First-principles data

Formula; Symmetry; System; Method; Result
monoclinic Ti3CrN4; C2/m, no. 12; (010) slab, 5.9 Å film; optB88-vdW; "electronic density of states near the Fermi level (within about 0.2 eV) 0.480 states/eV per atom; degree of spin polarisation around EF -10.02 %; maximum local spin moment 2.476 Bohr magnetons"
monoclinic In2Ga3AlN6; Cm, no. 8; -; GGA-PBE; "calculated max. energy gap near EF 0.985 eV; calculated electronic gap between occupied and empty levels 0.985 eV"